Calculated properties

With r2SCAN on HSE06 geometries, we obtain for the point defect Au_i in baddeleyite-type hafnium oxide (charge 0, spin 1/2, about C1 symmetry, nucleus: O with 4 Hf at 2.13 to 2.33 Å, 2.95 Å from the atom with the most spin) (remark: this charge is never the stable one) a ∫(ρ↑ − ρ↓) dV over the atom's Voronoi cell of 0.040 electrons.

Calculations on the point defect Au_Si in silicon (Si) (charge 0, spin 1/2, about C1 symmetry, nucleus: Si with 4 Si at 2.35 to 2.36 Å, 3.81 Å from the atom with the most spin) with HSE06 (remark: not the lowest state that a search found; the ground state is unsure) yield a ∫(ρ↑ − ρ↓) dV over the atom's Voronoi cell of 0.033 electrons, a Ns↑ − Ns↓ in the atom's PAW sphere of 0.002 electrons, a p contribution to the site's PAW-sphere spin magnetisation of 0.013 electrons and a d contribution to the site's PAW-sphere spin magnetisation of 0.001 electrons.

Calculations on the N_C–F_C complex in 4H-silicon carbide (4H polytype, charge -1, spin 1/2, on the hexagonal site of C and the quasi-cubic site of C, about C1 symmetry, nucleus: F with 2 Si at 1.63 to 2.01 Å, part of the defect, 2.01 Å from the atom with the most spin) with r2SCAN on HSE06 geometries yield a ∫(ρ↑ − ρ↓) dV over the atom's Voronoi cell of 0.033 electrons.